According to PBEsol, AgCuAuI$_{2}$Br$_{2}$ in #39 has an E$_{f}$ of -0.27 eV/atom.

According to HSE06, VPd$_{4}$Si$_{5}$ in #156 has a density of states within about 0.2 eV of the Fermi energy of 0.338 states/eV per atom.

At the PBEsol level, Mn$_{3}$Co$_{3}$Ni$_{2}$ in #71 shows a density of states within about 0.2 eV of the Fermi energy of 1.097 states/eV per atom, an electron spin polarization in an energy window around E$_{F}$ of 33.73 % and a largest atomic spin magnetic moment of 2.638 Bohr magnetons.

According to AM05, TiAl3-type Pd$_{3}$In in #139 (+3% uniaxial strain parallel to [100]) has a density of states within about 0.2 eV of the Fermi energy of 0.388 states/eV per atom and an avg. Fermi velocity v$_{F}$ of 6.639 10⁵ m/s.